{"compound": "Cr(110) on C(0001) (graphite structure)", "method": "r2SCAN+rVV10", "interfacial distance [angstrom]": 2.21}